Br4C4S3 in P-1, #2, at 3 gigapascals
functional: HSE06+D3
volume: 20.0 Å³ per atom

Sn3Ge12Si in P3m1
functional: SCAN+rVV10
energy of formation: 0.07 eV per atom

Co5Fe2Ni in I4/mmm, #139, [001] axis strained uniaxially by -2%
functional: PBEsol
density of states within about 0.2 eV of the Fermi level: 1.035 states/eV per atom
spin polarisation near the Fermi level: -53.16 %
largest spin moment on one atom: 2.528 μB
magnetocrystalline anisotropy (positive for an easy axis): -0.010 meV/atom
magnetocrystalline anisotropy per volume (positive for an easy axis): -0.155 MJ/m³
orbital moment of the most magnetic element: 0.047 μB

Y8P4TeSe3 in Imm2, at 2 GPa
functional: r2SCAN
longest distance from P to its first shell of neighbours: 2.780 Å
change in volume: -2.270 %